First-principles data

| Compound | Case | Method | Remark | Result |
|---|---|---|---|---|
| amorphous InGaZnO$_4$ (a-InGaZnO$_4$) | O atom (bonded to 2 In and 2 Zn; 3.37 Å from the defect) at interstitial H (charge +1; as a hydroxyl; nearest metals Zn at 2.4 Å, Zn at 2.5 Å, Zn at 2.5 Å, In at 2.7 Å and Ga at 2.9 Å) | r2SCAN | not checked against measurements; a learned potential made the glass; without the cell's charged background, about 0.2 eV higher per unit of positive charge; with the core hole its sign may differ | ΔE$_B$(O 1s, initial state) with respect to the pristine-film O average -0.06 eV; initial-state contribution to the O 1s binding energy shift, referenced to the same atom with no defect present 0.04 eV |
| silanol-terminated SiO$_2$ (α-cristobalite, (101) face) with 4.9 single ≡Si–OH sites per nm² | O atom (in C4H12NOSi; bonded to H and Si; accepting an H bond from O, donating an H bond to O) of the adsorbed product of the step O-SiH2(NEt2)* + N2O → O-SiH(NEt2)(OH)* + N2 (earlier: SiH2(NEt2)2 binds at O-H and loses NEt2 as HNEt2), coverage 0.61 × 10¹⁴ cm⁻² | r2SCAN ΔSCF on r2SCAN+rVV10 geometries | not checked against measurements; the product may have lower forms | O 1s CLS vs. N-bonded O in gas-phase N$_2$O -3.59 eV; initial-state component of the O 1s binding energy shift with respect to O bound to N in gaseous N$_2$O -2.19 eV; screening contribution to the O 1s binding energy shift with respect to O bound to N in gaseous N$_2$O -1.40 eV |